Simulation summary

## (010)-oriented wurtz-stannite Ag2HgGeS4 surface
r2SCAN results
ionization potential: 5.61 eV

## AgInSe2 in R-3m, (10-14) surface
r2SCAN results
ionization potential: 4.93 eV

## Bi12SiO20 in I23, (110) surface
r2SCAN results
ionization potential: 5.56 eV

## (021)-oriented LiBi3Si2O9 surface in P21/c
r2SCAN results
ionization potential: 5.25 eV